Simulation summary

α-cristobalite SiO2(101) with 4.9 single silanols per nm², band of the Si-O stretch of O bonded to Hf and Si (mixed with the antisymmetric Hf-O stretch of O bonded to Hf and Si; the lower in wavenumber of 2 such; one mode per cell) at the reacting site after the step Hf-O-H* + SiCl4 → Hf-O-SiCl3* + HCl (earlier: HfCl4 binds at O-H and loses Cl as HCl, then H2O replaces the grafted group's Cl with OH, releasing HCl (three times)), 1.6 nm² cell
functional: PBEsol
remark: such values missed their lab check in r2SCAN+rVV10; another conformer than in r2SCAN+rVV10; the product may have lower forms
harmonic wavenumber: 998 cm-1